SevenNet-0 (machine-learned potential) gives YbPd2Pt (space group P4/mmm, No. 123) (+0.8% biaxial strain in the (001) plane) a strain energy E_s of 0.771 meV/atom and an average in-plane normal stress (+ tensile, − compressive) of 0.897 GPa. PET-OMat-S (machine-learned potential) predicts that Sc4As2SbSe (space group P2/m, No. 10) (+2.4% biaxial strain in the (001) plane) has a strain energy E_s of 9.605 meV/atom and an average in-plane normal stress (+ tensile, − compressive) of 2.908 GPa. PBEsol gives marcasite ferrous disulfide (space group Pnnm, No. 58) (+2.4% uniaxial strain along [010], other dimensions held) a strain energy E_s of 9.909 meV/atom and a uniaxial stress σ (positive in tension) of 9.781 GPa. PET-OMat-S (machine-learned potential) predicts that W3MoCu2Al10 (space group P4/mmm, No. 123) (-1% biaxial strain in the (001) plane) has a strain energy E_s of 3.198 meV/atom and an average in-plane normal stress (+ tensile, − compressive) of -3.486 GPa. PET-OMat-S (machine-learned potential) gives Mg2HgZnS4 (space group Cm, No. 8) (+1.5% biaxial strain in the (010) plane) a strain energy E_s of 3.082 meV/atom and an average in-plane normal stress (+ tensile, − compressive) of 1.426 GPa. PET-OMat-S (machine-learned potential) gives Rb2K2ZnP2 (space group R-3m, No. 166) (+2.4% uniaxial strain along [1-100]) a strain energy E_s of 1.288 meV/atom and a uniaxial stress σ (positive in tension) of 0.444 GPa. MACE-MPA-0 (machine-learned potential) gives AuAg4CuSn4 (space group Pm) (+2% biaxial strain in the (001) plane, other dimensions held) a strain energy E_s of 6.184 meV/atom and an average in-plane normal stress (+ tensile, − compressive) of 2.131 GPa. PET-OMAD-S (machine-learned potential) predicts that La3In4Ge2 (space group C2/m, No. 12) (-3% biaxial strain in the (001) plane) has a strain energy E_s of 23.49 meV/atom and an average in-plane normal stress (+ tensile, − compressive) of -4.917 GPa. BEEF-vdW gives hcp aluminium (+5.4% shear strain between [0001] and [11-20]) (remark: doubtful: the k-mesh, or the interpolation on it, may be too coarse) a strain energy E_s of 2.907 meV/atom and a tangential stress of 0.532 GPa. r²SCAN gives Bi2Se3 (space group P31c) (+2% biaxial strain in the (10-10) plane) a strain energy E_s of 2.928 meV/atom and an average in-plane normal stress (+ tensile, − compressive) of 0.746 GPa. MACE-MPA-0 (machine-learned potential) predicts that AgScInAl (space group Pmmm) (-0.75% uniaxial strain along [010]) has a strain energy E_s of 0.236 meV/atom and a uniaxial stress σ (positive in tension) of -0.510 GPa. MACE-MPA-0 (machine-learned potential) predicts that Li2ZnBr2I2 (space group P1) (+2% uniaxial strain along [010], other dimensions held) has a strain energy E_s of 0.759 meV/atom and a uniaxial stress σ (positive in tension) of 0.365 GPa.